DFT results

Formula	Symmetry	Functional	Lowest ω_opt(Γ) (< 0 if imaginary) [cm^-1]
PCl3 (phosphorus(III) chloride)	P-1, triclinic	r2SCAN+D3(BJ)	31.60